{"compound": "Al(CH3CH(CH2)CH3)(dmap) adsorbed on Al-terminated Ni2Al3(10-11)", "system": "dmap: 1-dimethylamino-2-propoxide", "method": "rev-vdW-DF2", "remark": "this method missed its lab check", "ΔEf (vs. Al(s), CH4(g), H2O(g), NH3(g), H2(g)) [eV]": 3.76}
{"compound": "amorphous In-Ga oxide (In:Ga = 3:1)", "system": "In atom (bonded to 6 O; 3.28 Å from the defect) at interstitial H (charge -1; as a hydroxyl; nearest metals Ga at 2.3 Å, Ga at 2.4 Å, In at 2.8 Å, In at 3.0 Å and In at 3.1 Å)", "method": "HSE06 on r2SCAN geometries", "remark": "such values missed their lab check, which had only other elements; a learned potential made the glass; it may ionize in a larger cell; metals trap two of the electrons, and in HSE06 such forms are almost never as stable as charge +1", "¹¹⁵In nuclear quadrupole coupling constant (C_Q) [MHz]": -229}
{"compound": "Ru(0001) with 0.25 ML of O in hcp hollows, (2×2)", "system": "band of the antisymmetric C-H stretch of CH3 bonded to N (the 2nd highest in wavenumber of 3 such; 2 modes per cell) at the reacting site after the step Hf(NMe2)4 → Hf(NMe2)3* + NMe2*, 1.0 nm² supercell", "method": "rev-vdW-DF2", "remark": "such values missed their lab check in r2SCAN+rVV10; the product may have lower forms", "intensity-weighted band center in the harmonic approximation [cm⁻¹]": 2912}
{"compound": "InP:Y (F-43m, N_Y = 6.1×10²⁰ cm⁻³, 3.12% of In sites)", "system": "non-SOC calculation, ordered array of charge-neutral dopants, undoped r2SCAN+rVV10 cell parameters", "method": "r²SCAN", "remark": "not checked against measurements", "electron–dopant scattering potential (rms matrix element × cell volume) for states 0.93 Å⁻¹ apart and 0.90 eV from the band edge [eV Å³]": 86}